Simulation summary

## amorphous InGaZnO4 (cooled at 270 K/ps), O atom (bonded to 2 In and 1 Ga; 3.42 Å from the defect) at an O vacancy (charge +2; the missing O was bonded to 1 In, 1 Ga and 1 Zn; nearest metals In at 2.6 Å, Zn at 2.7 Å, Zn at 2.8 Å, Ga at 2.9 Å and In at 3.1 Å)
r²SCAN results
remark: such values missed their lab check; a learned potential made the glass; includes a lasting rearrangement of the glass
quadrupole coupling C_Q of ¹⁷O: 5.19 MHz
field-gradient asymmetry η: 0.45

## amorphous In-Ga-Zn-O (In:Ga:Zn = 3:1:1), O atom (bonded to 4 In at 2.14 to 2.28 Å), quenched, defect-free, sample ID 2
HSE06 on r2SCAN geometries results
remark: such values missed their lab check; a learned potential made the glass
quadrupole coupling C_Q of ¹⁷O: 2.34 MHz

## amorphous In-Ga-Zn-O (In:Ga:Zn = 4:2:3), O atom (bonded to 2 Ga and 1 Zn; 2.87 Å from the defect) at an O vacancy holding one H (charge +1; as H on metal; the missing O was bonded to 2 In and 1 Ga; nearest metals Ga at 1.6 Å, In at 2.1 Å, In at 2.9 Å, In at 3.1 Å and Ga at 3.2 Å)
r²SCAN results
remark: such values missed their lab check; a learned potential made the glass
quadrupole coupling C_Q of ¹⁷O: 4.60 MHz
field-gradient asymmetry η: 0.43

## amorphous In-Ga-Zn-O (In:Ga:Zn = 1:3:6), O atom (bonded to 1 In, 1 Ga and 1 Zn at 1.85 to 2.09 Å), quenched, defect-free, sample ID 1
r2SCAN with semicore states results
remark: such values missed their lab check; a learned potential made the glass
quadrupole coupling C_Q of ¹⁷O: 4.18 MHz

## a-In-Zn-O (cation ratio In:Zn = 1:1), O atom (bonded to 3 In and 1 Zn; 3.16 Å from the defect) at interstitial H (charge +1; as a hydroxyl; nearest metals Zn at 2.4 Å, In at 2.5 Å, Zn at 2.6 Å, In at 2.7 Å and Zn at 2.7 Å)
r²SCAN results
remark: such values missed their lab check; a learned potential made the glass; includes a lasting rearrangement of the glass
quadrupole coupling C_Q of ¹⁷O: 1.76 MHz
field-gradient asymmetry η: 0.13

## Ga2O3 in the amorphous phase, O atom (bonded to 3 Ga; 3.47 Å from the defect) at an O vacancy holding one H (charge -1; as H on metal; the missing O was bonded to 3 Ga; nearest metals Ga at 1.6 Å, Ga at 1.6 Å, Ga at 2.1 Å, Ga at 3.3 Å and Ga at 3.4 Å)
r²SCAN results
remark: such values missed their lab check; a learned potential made the glass; metals trap two of the electrons, and in HSE06 such forms are almost never as stable as charge +1
quadrupole coupling C_Q of ¹⁷O: 5.41 MHz
field-gradient asymmetry η: 0.41

## amorphous Ga-Zn oxide (Ga:Zn = 1:1), O atom (bonded to 2 Ga and 1 Zn; 3.84 Å from the defect) at an O vacancy holding two H (charge +2; as one H on metal and a hydroxyl; the missing O was bonded to 2 Ga and 2 Zn; nearest metals Ga at 1.8 Å, Zn at 2.6 Å, Zn at 2.9 Å, Ga at 3.0 Å and Zn at 3.1 Å)
r²SCAN results
remark: such values missed their lab check; a learned potential made the glass
quadrupole coupling C_Q of ¹⁷O: 6.71 MHz
field-gradient asymmetry η: 0.38

## amorphous In-Ga-Zn-O (In:Ga:Zn = 3:1:2), O atom (bonded to 3 In and 1 Ga; 3.48 Å from the defect) at interstitial H (charge -1; as a hydroxyl; nearest metals Zn at 2.2 Å, In at 2.5 Å, In at 2.7 Å, Ga at 3.3 Å and Ga at 3.3 Å)
HSE06 on r2SCAN geometries results
remark: such values missed their lab check; a learned potential made the glass; the structure isn't a minimum in HSE06; it may ionize in a larger cell; metals trap two of the electrons, and in HSE06 such forms are almost never as stable as charge +1; includes a lasting rearrangement of the glass
quadrupole coupling C_Q of ¹⁷O: -3.43 MHz

## amorphous In-Ga-Zn oxide (In:Ga:Zn = 1:3:2), O atom (bonded to 3 In and 1 Ga at 1.86 to 2.26 Å), defect-free, quenched sample 1
HSE06 on r2SCAN geometries results
remark: such values missed their lab check; a learned potential made the glass
quadrupole coupling C_Q of ¹⁷O: -2.96 MHz

## amorphous In-Ga-Zn oxide (In:Ga:Zn = 4:1:1), O atom (bonded to 2 In and 2 Zn; 2.83 Å from the defect) at interstitial H (charge -1; as H on metal; nearest metals Zn at 1.7 Å, Ga at 1.7 Å, Zn at 2.3 Å, Zn at 2.7 Å and Ga at 3.1 Å)
LAK on r2SCAN geometries results
remark: such values missed their lab check; a learned potential made the glass; usually not the lowest form at this charge
quadrupole coupling C_Q of ¹⁷O: -1.90 MHz

## In2O3 in the amorphous phase, O atom (bonded to 4 In; 3.07 Å from the defect) at an O vacancy holding one H (charge -1; as H on metal; the missing O was bonded to 3 In; nearest metals In at 1.4 Å, In at 1.9 Å, In at 2.3 Å, In at 3.1 Å and In at 3.8 Å)
r²SCAN results
remark: such values missed their lab check; a learned potential made the glass; metals trap two of the electrons, and in HSE06 such forms are almost never as stable as charge +1
quadrupole coupling C_Q of ¹⁷O: 2.88 MHz
field-gradient asymmetry η: 0.05

## amorphous In-Ga-Zn-O (In:Ga:Zn = 2:3:1), O atom (bonded to 1 In, 2 Ga and 1 Zn at 1.92 to 2.43 Å), quenched, defect-free, sample ID 1
LAK on r2SCAN geometries results
remark: such values missed their lab check; a learned potential made the glass
quadrupole coupling C_Q of ¹⁷O: 3.37 MHz

## amorphous In-Ga-Zn oxide (In:Ga:Zn = 5:1:6), O atom (bonded to 1 In and 3 Zn; 3.26 Å from the defect) at an O vacancy (charge +2; the missing O was bonded to 1 In and 3 Zn; nearest metals Zn at 2.0 Å, In at 2.3 Å, Zn at 2.4 Å, Zn at 2.5 Å and In at 3.6 Å)
HSE06 on r2SCAN geometries results
remark: such values missed their lab check; a learned potential made the glass
quadrupole coupling C_Q of ¹⁷O: 2.61 MHz

## amorphous In-Ga-Zn oxide (In:Ga:Zn = 2:1:1), O atom (bonded to 1 In, 1 Ga and 1 Zn at 1.83 to 2.07 Å), defect-free, quenched sample 6
r2SCAN with semicore states results
remark: such values missed their lab check; a learned potential made the glass
quadrupole coupling C_Q of ¹⁷O: 4.14 MHz

## a-In-Ga-O (cation ratio In:Ga = 1:1), O atom (bonded to 2 In and 1 Ga at 1.83 to 2.24 Å), quenched, defect-free, sample ID 4
r²SCAN results
remark: such values missed their lab check; a learned potential made the glass
quadrupole coupling C_Q of ¹⁷O: 3.76 MHz
field-gradient asymmetry η: 0.23

## amorphous In-Ga-Zn-O (In:Ga:Zn = 1:2:1), O atom (bonded to 1 In and 2 Ga; 2.95 Å from the defect) at an O vacancy holding one H (charge -1; as H on metal; the missing O was bonded to 3 In and 1 Ga; nearest metals Ga at 2.3 Å, In at 2.3 Å, In at 2.4 Å, In at 2.5 Å and Zn at 3.1 Å)
r²SCAN results
remark: such values missed their lab check; a learned potential made the glass; it may ionize in a larger cell; metals trap two of the electrons, and in HSE06 such forms are almost never as stable as charge +1; includes a lasting rearrangement of the glass
quadrupole coupling C_Q of ¹⁷O: 5.07 MHz
field-gradient asymmetry η: 0.42